First-principles data

monoclinic HfO₂(1̄11) fluorinated to 18.3 F atoms/nm², O atom (bonded to C, and to Hf of the surface) of intact adsorbed CF3COOH, coverage 0.76 × 10¹⁴ cm⁻² by r2SCAN ΔSCF on r2SCAN+rVV10 geometries (remark: not checked against measurements; the surface is metastable, as it has a lower form; a bond of the surface opens) → ΔBE(O 1s) vs. O bonded to C in CF₃COOH(g) 0.43 eV, O 1s BE shift, initial-state part (reference: O bonded to C in gas-phase CF₃COOH) 1.94 eV, final-state contribution to the O 1s core-level shift relative to O bonded to C in gas-phase CF₃COOH -1.51 eV
bare diamond(100), with symmetric dimers (2×1), C atom (in C2H3O2; bonded to 2 O and C, and to C of the surface) of reacted acetic acid (split into C2H3O2 (on C) and H (on C)), coverage 0.99 × 10¹⁴ cm⁻² by r2SCAN ΔSCF on r2SCAN+rVV10 geometries (remark: not checked against measurements; other products may be lower) → C 1s binding energy shift relative to C bonded to 2 O and C in gas-phase AcOH -2.09 eV, C 1s chemical shift in the initial-state approximation, referenced to carbon bonded to 2 O and one C in the free AcOH molecule 0.57 eV, ΔBE_final-state(C 1s) vs. C bonded to 2 O and C in AcOH(g) -2.66 eV
LiF(100), reaction Li* + F* + iPrOH(g) → Li(OiPr)* + HF(g) at a top Li atom (originally bonded to 5 F), 1.18 nm² cell by rev-vdW-DF2//r2SCAN+rVV10 (remark: not checked against measurements) → ΔE of ligand uptake 1.03 eV
monoclinic ZrO₂, Ga at the Zr position (GaZr), charge 0, spin 1/2, about C1 symmetry, nucleus: Zr with 7 O at 2.05 to 2.29 Å, 2.29 Å from the atom with the most spin by HSE06 hybrid DFT (remark: a lower, rearranged state exists; the isotropic part is numerically unsure by about 3 MHz; the isotropic part lacks core polarization) → smallest-magnitude principal value of the ⁹¹Zr hyperfine tensor 8.23 MHz, intermediate-magnitude principal value of the ⁹¹Zr hyperfine tensor 8.83 MHz, A(⁹¹Zr) principal value (largest in magnitude) 10.3 MHz
a shorted capacitor of polar (Pca21) Hf0.5Zr0.5O2 (001) between Nb-ended NbN(111) electrodes, 8 cation planes thick, ordered alloy, rock-salt NbN strained to fit the film, abrupt single-domain model, polarization counted from cubic fluorite by PBEsol on r2SCAN+rVV10 geometries (remark: the same calculation in HSE06 missed its lab check; an electrode reconstructed; a band edge may be pinned at the Fermi level; electrons in the film probably pin an interface's barrier) → electron Schottky barrier height with polarization pointing toward the interface 0.34 eV
amorphous In-Ga-Zn oxide (In:Ga:Zn = 1:1:4), O atom (bonded to 3 Zn; to 1 In and 3 Zn without the defect; 3.40 Å from the defect) at an O vacancy with one H 3.6 Å away (charge -1; as H on metal; the missing O was bonded to 2 In and 2 Zn; the metals nearest to the vacant site are In at 1.8 Å, In at 2.1 Å, Zn at 2.3 Å, Zn at 2.4 Å and In at 3.5 Å) by r2SCAN meta-GGA (remark: not checked against measurements; a learned potential made the glass; it may ionize in a larger cell; metals trap two of the electrons, and in HSE06 such forms are almost never as stable as charge +1; without the cell's charged background, about 0.2 eV higher per unit of positive charge; with the core hole its sign may differ) → O 1s binding energy shift in the initial-state approximation, relative to the O mean in the pristine film -0.68 eV, initial-state ΔBE(O 1s) vs. the same atom without the defect -0.54 eV
the reaction CH3CH2I* → CH2CH2I* + H* on Ir(111) precovered with 1.9 hfac per nm², 1.61 nm² cell, hfac: hexafluoroacetylacetonate by r2SCAN+rVV10//rev-vdW-DF2 (remark: the same calculation in rev-vdW-DF2 missed its lab check on clean surfaces' barriers; the clean surface's cell may differ in width) → transition-state destabilization relative to the clean surface, both energies referenced to the gas (positive = less stable) 0.42 eV
gas-phase reaction Hf(OMe)3(SMe) → Hf(OMe)3 + SMe by PBE0-D3(BJ) (remark: not checked against measurements) → reaction entropy ΔSr (298 K, 1 bar) 166 J/(mol K)
amorphous Ga-Zn oxide (Ga:Zn = 5:1), Ga atom (bonded to 5 O; 3.99 Å from the defect) at an O vacancy (charge +2; the missing O was bonded to 3 Ga; nearest metals Ga at 1.9 Å, Ga at 2.2 Å, Ga at 2.3 Å, Ga at 3.0 Å and Ga at 3.5 Å) by LAK on r2SCAN geometries (remark: such values missed their lab check; a learned potential made the glass) → C_Q(⁷¹Ga) -10.9 MHz
AuAl2 in Fm-3m, Ru migration by the vacancy mechanism, on Al's site, paired with a vacancy of Al, rich limits set by the pure elements or spontaneous vacancies, ignoring other compounds by optB86b-vdW on r2SCAN geometries (remark: the same calculation in r2SCAN missed its lab check; an upper bound; diffusion in real samples may be far faster) → activation energy of diffusion with equilibrium vacancies, Au-rich 1.76 eV, activation energy of diffusion with equilibrium vacancies, Al-rich 2.42 eV
gaseous MgH(OiPr), name: hydrido(isopropoxo)magnesium by binary-encounter-Bethe (BEB) theory on G0W0 levels//ωB97X-D3(BJ) (remark: not checked against measurements) → electron-impact ionization rate constant (Maxwellian EEDF, Te = 2 eV) 4e-16 m³/s, electron-impact ionization rate constant (Maxwellian EEDF, Te = 3 eV) 3.3e-15 m³/s, electron-impact ionization rate constant (Maxwellian EEDF, Te = 5 eV) 2.1e-14 m³/s, electron-impact ionization rate constant (Maxwellian EEDF, Te = 10 eV) 1e-13 m³/s
the reaction SiH3Cl* → SiH3* + Cl* on Ni-terminated δ-Ni2Si(100) (axes b < a < c) precovered with 5.7 CO per nm², 1.05 nm² cell by rev-vdW-DF2 (remark: this method missed its lab check on clean surfaces' barriers; the barrier may be too high, as the path starts above the reactants' lowest state; the layer rearranges into a higher form than its reference, and a lower one may exist; no saddle was found on the path) → highest energy on the proposed pathway, relative to the vapour-phase reactant -0.50 eV, shift in the gas-referenced energy maximum of the proposed path relative to the clean surface 0.74 eV
4H-SiC in P63mc, Ga on Si's site next to interstitial C, 4H polytype, charge 0, Cs symmetry, local vibrational mode: the only one, mainly a stretch of C-C by RPBE at r2SCAN's lattice → wave number within the harmonic approximation 1754 cm-1
beta-Ga2O3 in C2/m, Fe on Ga's site next to S on O's site, charge 0, spin 5/2, on the O site with 3 Ga at a mean 1.91 Å and the Ga site with 6 O at a mean 2.00 Å, about C1 symmetry, nucleus: O with 2 Ga at 1.84 Å and 1 Fe at 1.94 Å, 1.94 Å from the atom with the most spin by r2SCAN on HSE06 geometries (remark: in a test radical the isotropic part was over 25% off the all-electron value) → ¹⁷O isotropic hyperfine coupling constant -18.7 MHz, anisotropic part b of the ¹⁷O hyperfine interaction (A∥ = a_iso + 2b) -1.57 MHz
pristine Cu(111), surface Cu atom (bonded to 9 Cu, and to C of the adsorbate; level with the adsorbate-free surface's top heavy atom) beside intact adsorbed dicobalt hexacarbonyl tert-butylacetylene, coverage 0.67 × 10¹⁴ cm⁻² by r2SCAN+rVV10 (remark: partly dissociated, with a bond stretched by over 18%) → min. Cu-Cu bond distance 2.48 angstrom, longest Cu–Cu bond length 2.59 angstrom, surface–adsorbate Cu–C bond length 2.19 angstrom
an O vacancy near the interface of amorphous SiO2 on β-Ga2O3(-201), 1.3 Å into the amorphous SiO2 from interface 2, at a site bonded to 2 Si by HSE06 hybrid DFT (remark: one site in one model) → net magnetic moment (spin only) in charge state 0 0.00 μ_B, closest Si–Si distance across the vacancy at charge 0 4.60 angstrom
bare AlN(10-10), reaction Si2Cl6 → SiCl3* + SiCl3* (dissociative adsorption; SiCl3 = trichlorosilyl), 0.93 nm² cell by r2SCAN+rVV10 → ZPE contribution to the overall reaction energy, from the separated reactants to the product 0.02 eV
layered hexagonal (held flat) AlN with Mg on 12.5% of the cation sites and Hf on 12.5% of the cation sites, with the dopants filling adjacent basal planes in turn, Al₃₆Mg₆Hf₆N₄₈ supercell, zero stress by DFT-LDA (remark: not checked against measurements) → energy referenced to the wurtzite polymorph 122.8 meV per formula unit
TS1 for aqueous H₂O₂ oxidation of the Cd-S bond in the CdS cluster Cd(OH)(H₂O)₂-SH, 3 further explicit waters, etchant at 1 mol/L, multistep oxidation; at this point: Cd-O forms and Cd-O breaks by ωB97M-V/SMD//B3LYP-D4 → Wiberg bond index of the Cd–S bond to the leaving group 0.36, q_IAO(central Cd) 1.49 e, IAO charge on the leaving S -0.78 e, Wiberg bond index of the forming Cd–O bond 0.04
γ-InSe (R3m) with 6.25 at.% of the In sublattice occupied by Cd (1.1×10^21 cm^-3), bulk van der Waals crystal, ordered neutral dopants on the site next to 3 Se and 1 In in the layer's lower half along z, lattice fixed at undoped-host r2SCAN+rVV10 values, 3m site, without spin-orbit coupling by r2SCAN on r2SCAN+rVV10 geometries (remark: the same calculation in HSE06 missed its lab check; another form is close in energy, and other methods may prefer it) → calculated band gap change of the undoped host at the same hole concentration in a jellium background 0.034 eV, optical gap widening in a charged cell of the undoped host with as many holes and a uniform negative background 0.919 eV, optical effective mass m*_opt of the dopant-free host with as many holes and a uniform neutralizing background 0.675 mₑ, unscreened ħω_p (undoped host, same hole concentration in jellium) 1.47 eV
Si₃Ge:Te (P-4m2, [Te] = 3.8×10²⁰ cm⁻³, 3.12% of Ge sites), ordered alloy, neutral dopants in a periodic supercell, undoped r2SCAN lattice parameters, without SOC by LAK on r2SCAN geometries (remark: not checked against measurements) → ratio of free-electron concentration to dopant concentration 2
amorphous SiO₂ with a surface OH density of 4.1 nm⁻², reaction O-H* + O-Ga(OH)2* → (O)2Ga(OH)* + H2O (condensation; following O-H* + GaMe3 → O-GaMe2* + CH4 and then O-GaMe2* + H2O → O-GaMe(OH)* + CH4 and then O-GaMe(OH)* + H2O → O-Ga(OH)2* + CH4; the grafted Ga is bonded to one O and one OH of the surface), simulation cell of area 1.45 nm² by r2SCAN+rVV10 (remark: not checked against measurements; one patch of a glass that a learned potential made) → activation energy 0.40 eV, reverse barrier from the adsorbed products 0.75 eV, overall barrier height including desorption, max(Ej − Ei) over all states i and later states j 1.08 eV
bare TiN(100), intact adsorbed Si(OEt)4, coverage 0.86 per nm² by r2SCAN on r2SCAN+rVV10 geometries → work function with the adsorbate present 2.19 eV
Zn substituting for Si at the (011) twin boundary in MnP-type NiSi, 3.01 solute atoms per nm² by r2SCAN meta-GGA (remark: the solute's site lies off the boundary plane) → shortest Zn–Ni interatomic distance 2.39 angstrom, shortest Zn–Si interatomic distance 2.60 angstrom, net Bader charge of the Zn solute atom 0.33 e, expansion normal to the boundary relative to the clean boundary -0.01 angstrom
gaseous SiCl2(thf), name: dichloro(tetrahydrofuran)silicon by G0W0@ωB97X-D3(BJ)//ωB97X-D3(BJ) (remark: not checked against measurements) → BE of occupied level 23 (levels counted from the highest, degeneracies grouped) 33.4 eV
HfZrO₄ in P2₁, #4, Pd at the Hf position (PdHf), ordered alloy by DD-RSH-CAM (remark: less sure for a partly filled d or f shell; the carriers may be the host's own; a charge may not be stable) → (2+/+) level relative to the valence band maximum 1.25 eV, (2+/+) level's depth below the conduction band minimum 5.47 eV
near-interface S–H complex (S on the Si site) in SiO₂/Si(001), d_int = 4.0 Å (in Si, from interface #1) by r2SCAN meta-GGA (remark: one site in one model; one charge is only metastable; the same calculation in HSE06 missed its lab check) → thermodynamic transition level ε(+1/0) relative to the Si valence band maximum 0.84 eV, thermodynamic transition level ε(0/-1) relative to the Si valence band maximum 1.03 eV
polar orthorhombic (Pca21) HfO2 with Ti on 12.5% of the cation sites, clamped to the polar phase's (001) plane at -2% biaxial strain, in its own lowest orientation, one quasi-random Hf28Ti4O64 cell by r2SCAN meta-GGA (remark: not checked against measurements) → shortest axis of the pseudocubic unit cell 4.890 angstrom, intermediate axis length of the pseudocubic unit cell 5.134 angstrom, maximum pseudocubic lattice parameter 5.259 angstrom
an O vacancy with added NH near the interface of amorphous HfO2 on amorphous SiO2, 1.2 Å into the amorphous HfO2 from interface 1 by HISS (remark: one site in one model; shallow levels aren't counted; the passivant doesn't stay bonded at the defect; includes a wider rearrangement of the stack; a more oxidized form may be more stable; its depth differs with its charge) → energetically favored charge state with the Fermi level at the top of the valence band of amorphous HfO₂ 6 e, stable defect charge for the Fermi level at the bottom of the conduction band of amorphous HfO₂ 0.00 e
interstitial B diffusion along the Σ5 (210)[001] symmetric tilt boundary of CsCl-type RuAl by GGA-PBEsol (remark: not checked against measurements) → migration barrier along [001] 0.89 eV, migration barrier along [12̄0] 2.70 eV, lowest activation energy for migration along the boundary minus that in the bulk -0.48 eV, migration barrier in the easiest direction minus the bulk's, plus the segregation energy -1.83 eV
SiO₂/GaN stack with interfaces on the polar GaN faces, N atom (bonded to 4 Ga at 1.96 to 2.00 Å; 2.9 Å from the defect's centre; 1.6 Å into the GaN from the interface at the Ga face (0001) of GaN) at an N vacancy (charge -1; 3.9 Å into the GaN from the interface at the Ga face (0001) of GaN) in a stack by r2SCAN ΔSCF on HSE06 geometries (remark: atoms' shifts narrowly missed their lab check; one small model of the interface) → N 1s BE shift (reference: mean line position inside defect-free GaN) -0.60 eV
ZnTe in F-43m, P on Te's site, charge -1, Td symmetry, local vibrational mode: the highest of 2, 3-fold degenerate by r2SCAN meta-GGA → kinetic energy distribution (KED) fraction for the P atom in the defect 0.80, mode KE fraction on one Zn at 2.33 Å from defect P (max. of 4 values) 0.05, 2nd largest fractional contribution to the mode kinetic energy among the 4 Zn neighbours 2.33 Å away from the P of the defect 0.05, fraction of the mode's kinetic energy on a Zn atom 2.33 Å from the defect's P atom (3rd largest fraction among 4 such atoms) 0.05, 4th largest fractional contribution to the mode kinetic energy among the 4 Zn neighbours 2.33 Å away from the P of the defect 0.05